Calculated properties

| compound | symmetry | system | method | remark | result |
|---|---|---|---|---|---|
| hexagonal ruthenium metal | P6₃/mmc | freestanding 2.35-nm-thick (0001)-oriented thin film, thickness of 11 atomic planes | RPBE on rescaled r2SCAN geometries | - | g(E_F), electronic density of states per atom at the Fermi level 0.948 states/(eV atom) |
| orthorhombic platinum monosilicide | Pnma | randomly distributed Si_Pt substitutional defects, 12.0 defects per 100 lattice sites, i.e. 24% of the Pt sublattice | r2SCAN on PBEsol geometries | the perfect host distorts too; the lattice partly rebuilt itself on relaxing; a cell changed shape, which a film might not allow; not fully relaxed | g(E_F), electronic density of states per atom at the Fermi level 0.26 states/(eV atom) |
| cubic metallic rhodium | Fm-3m | freestanding 1.32-nm-thick (111)-oriented thin film, thickness of 6 atomic planes | PBEsol + non-self-consistent spin-orbit coupling on rescaled r2SCAN geometries | functionals differ widely on its moments | g(E_F), electronic density of states per atom at the Fermi level 1.49 states/(eV atom) |
| orthorhombic titanium disilicide | Fddd | atomic site-swapping disorder, long-range order parameter S = 0.51, with 1 fully ordered and 0 fully disordered | r2SCAN on PBEsol geometries | the lattice partly rebuilt itself on relaxing; a cell changed shape, which a film might not allow; not fully relaxed | g(E_F), electronic density of states per atom at the Fermi level 0.47 states/(eV atom); per-atom energy increase over the pristine crystal 0.310 eV/atom |
| hexagonal vanadium disilicide | P6₂22 | freestanding 0.84-nm-thick (0001)-oriented thin film, thickness of 4 atomic planes | PBEsol on rescaled r2SCAN geometries | - | g(E_F), electronic density of states per atom at the Fermi level 0.679 states/(eV atom) |
| RhAl | Pm-3m | free-standing 1.05 nm thick (110) film, 5 atomic layers, with 8 H atoms/nm² adsorbed in an ordered layer on the top face | r²SCAN | - | Fermi-level DOS normalized per conductor atom 0.281 states/(eV atom) |
| NiAl | Pm-3m | randomly placed interstitial C atoms, 11.8 per 100 lattice sites, begun on the site that a DFT search chose | r2SCAN on PBEsol geometries | the interstitials may not be on their most stable site; many interstitials left their starting site; the lattice partly rebuilt itself on relaxing; a cell changed shape, which a film might not allow; not fully relaxed | g(E_F), electronic density of states per atom at the Fermi level 0.35 states/(eV atom) |
| hexagonal tungsten monocarbide | P-6m2 | unsupported nanowire of diameter 0.43 nm with its axis along [2-1-10], made, 4 atoms/cell, cell formula W₂C₂ | r²SCAN | partly reconstructed from the ideal cut; another spin state competes | g(E_F), electronic density of states per atom at the Fermi level 0.500 states/(eV atom) |